Calculated properties

Compound & Space group & Functional & Remark & Formation energy referenced to the I4/mmm phases of MgLa$_2$ and MgCd$_2$ [meV per atom] \\
\hline
Mg$_2$LaCd$_3$ & #38 & BLYP & doubtful: it includes the strain energy of another functional's geometry & -135.2 \\